Simulation summary

amorphous Si3N4 with 4.3 NH2 and 4.3 NH per nm², Cl atom (bonded to Si; accepting an H bond from N) of intact adsorbed SiH2Cl2, coverage 0.86 per nm² by PBEsol ΔSCF on r2SCAN+rVV10 geometries (remark: its lab check passed, but had no case like this; one small patch, and a learned potential made the glass; the surface is metastable, as it has a lower form) → Cl 2p3/2 binding energy (referenced to the vacuum level of the adsorbate-free surface, calibrated to one measured line) 202.55 eV